Computed values

crystal; symmetry; theory; remark; highest-frequency Γ mode without LO–TO splitting [1/cm]
BaAgBiTe3; P21/m; PET-MAD-S 1.6 (machine-learned potential); without LO-TO splitting; 123